P on In's site next to P on In's site in zinc-blende InP (space group F-43m) (charge 0) was studied in r2SCAN meta-GGA (remark: such values missed their lab check, which had only other elements; one k-point can split like atoms by about 0.3 eV), where its initial-state P 2p core-level shift ΔEB with respect to the perfect crystal for the atom at 4.7 Å from the defect centre equals -0.11 eV, its initial-state In 3d core-level shift ΔEB with respect to the perfect crystal for the atom at 4.8 Å from the defect centre equals -0.12 eV, its initial-state P 2p core-level shift ΔEB with respect to the perfect crystal for the atom at 5.0 Å from the defect centre equals 0.59 eV and its initial-state P 2p core-level shift ΔEB with respect to the perfect crystal for the atom at 5.4 Å from the defect centre equals -0.10 eV.